Computed values

- Y₂PdSi₂ (C2/m, No. 12): r2SCAN meta-GGA (remark: metallic, and in good metals electrons carry most of the heat) B/G ratio 1.68, longitudinal sound velocity v_L 5.78 km/s, transverse sound velocity 3.33 km/s, mean sound speed 3.70 km/s, characteristic Debye temperature Θ 405 K, amorphous limit of the lattice thermal conductivity 0.94 W m-1 K-1
- Sr₃Ge₂B₆O₁₆ (P1̄, No. 2): r2SCAN meta-GGA B/G ratio 1.80, longitudinal sound velocity v_L 6.24 km/s, transverse sound velocity 3.53 km/s, mean sound speed 3.92 km/s, characteristic Debye temperature Θ 526 K, amorphous limit of the lattice thermal conductivity 1.5 W m-1 K-1
- C₁₃H₁₁BrN₂O (P1̄, No. 2): r2SCAN+rVV10 B/G ratio 3.35, longitudinal sound velocity v_L 3.04 km/s, transverse sound velocity 1.40 km/s, mean sound speed 1.58 km/s, characteristic Debye temperature Θ 219 K, amorphous limit of the lattice thermal conductivity 0.71 W m-1 K-1
- Rb₂KAs₂Cl₉ (P321, No. 150): r2SCAN+rVV10 B/G ratio 1.89, longitudinal sound velocity v_L 3.26 km/s, transverse sound velocity 1.81 km/s, mean sound speed 2.02 km/s, characteristic Debye temperature Θ 199 K, amorphous limit of the lattice thermal conductivity 0.42 W m-1 K-1
- Hf₃Pd₄In (P4/mmm, No. 123): r2SCAN meta-GGA (remark: metallic, and in good metals electrons carry most of the heat) B/G ratio 4.93, longitudinal sound velocity v_L 3.92 km/s, transverse sound velocity 1.57 km/s, mean sound speed 1.77 km/s, characteristic Debye temperature Θ 201 K, amorphous limit of the lattice thermal conductivity 0.57 W m-1 K-1
- SrCaNi₄Ge₂ (P6̄m2, No. 187): r2SCAN meta-GGA (remark: metallic, and in good metals electrons carry most of the heat) B/G ratio 2.15, longitudinal sound velocity v_L 4.78 km/s, transverse sound velocity 2.57 km/s, mean sound speed 2.86 km/s, characteristic Debye temperature Θ 324 K, amorphous limit of the lattice thermal conductivity 0.80 W m-1 K-1
- CaSc₃Au₄ (R3̄m, No. 166): r2SCAN meta-GGA (remark: metallic, and in good metals electrons carry most of the heat) B/G ratio 2.62, longitudinal sound velocity v_L 3.67 km/s, transverse sound velocity 1.85 km/s, mean sound speed 2.07 km/s, characteristic Debye temperature Θ 226 K, amorphous limit of the lattice thermal conductivity 0.55 W m-1 K-1
- ScIr6Si4 (P-6m2): r2SCAN meta-GGA (remark: metallic, and in good metals electrons carry most of the heat) B/G ratio 2.45, longitudinal sound velocity v_L 5.46 km/s, transverse sound velocity 2.81 km/s, mean sound speed 3.14 km/s, characteristic Debye temperature Θ 385 K, amorphous limit of the lattice thermal conductivity 1.0 W m-1 K-1
- Ca₃Fe₇Si₆O₂₄ (P1, No. 1): r2SCAN+U B/G ratio 2.01, longitudinal sound velocity v_L 7.85 km/s, transverse sound velocity 4.29 km/s, mean sound speed 4.78 km/s, characteristic Debye temperature Θ 649 K, amorphous limit of the lattice thermal conductivity 1.9 W m-1 K-1
- Sr3ScRu2O9 (P-3m1): r2SCAN meta-GGA (remark: metallic, and in good metals electrons carry most of the heat) B/G ratio 1.79, longitudinal sound velocity v_L 7.27 km/s, transverse sound velocity 4.11 km/s, mean sound speed 4.57 km/s, characteristic Debye temperature Θ 586 K, amorphous limit of the lattice thermal conductivity 1.6 W m-1 K-1
- Fe₃Rh₃Pt₂ (Pmmm, No. 47): r2SCAN meta-GGA (remark: metallic, and in good metals electrons carry most of the heat) B/G ratio 2.17, longitudinal sound velocity v_L 5.29 km/s, transverse sound velocity 2.83 km/s, mean sound speed 3.16 km/s, characteristic Debye temperature Θ 393 K, amorphous limit of the lattice thermal conductivity 1.1 W m-1 K-1
- La2NiAuC (P4/mmm): r2SCAN meta-GGA (remark: metallic, and in good metals electrons carry most of the heat) B/G ratio 2.69, longitudinal sound velocity v_L 4.10 km/s, transverse sound velocity 2.04 km/s, mean sound speed 2.29 km/s, characteristic Debye temperature Θ 247 K, amorphous limit of the lattice thermal conductivity 0.60 W m-1 K-1
- ZrCuSi (I4/mmm, No. 139): r2SCAN meta-GGA (remark: metallic, and in good metals electrons carry most of the heat) B/G ratio 1.53, longitudinal sound velocity v_L 6.60 km/s, transverse sound velocity 3.90 km/s, mean sound speed 4.32 km/s, characteristic Debye temperature Θ 515 K, amorphous limit of the lattice thermal conductivity 1.3 W m-1 K-1
- orthorhombic BaI2 (Pnma): r2SCAN+rVV10 B/G ratio 2.53, longitudinal sound velocity v_L 2.67 km/s, transverse sound velocity 1.36 km/s, mean sound speed 1.52 km/s, characteristic Debye temperature Θ 131 K, amorphous limit of the lattice thermal conductivity 0.25 W m-1 K-1
- ullmannite-type BiIrTe: r2SCAN meta-GGA B/G ratio 1.61, longitudinal sound velocity v_L 4.21 km/s, transverse sound velocity 2.45 km/s, mean sound speed 2.72 km/s, characteristic Debye temperature Θ 282 K, amorphous limit of the lattice thermal conductivity 0.62 W m-1 K-1
- Bi8Se7 (P-3m1): r2SCAN+rVV10 (remark: metallic, and in good metals electrons carry most of the heat) B/G ratio 1.94, longitudinal sound velocity v_L 2.76 km/s, transverse sound velocity 1.53 km/s, mean sound speed 1.70 km/s, characteristic Debye temperature Θ 162 K, amorphous limit of the lattice thermal conductivity 0.33 W m-1 K-1